Calculated properties

Formula & Symmetry & System & Theory & Substitution energy E_sub [eV] \\
\hline
hexagonal Ru2B3 & P6_3/mmc & chlorine incorporated on the boron sublattice (Cl_B) (6-fold site), substituted fraction x = 1/24 & r2SCAN & 5.72 \\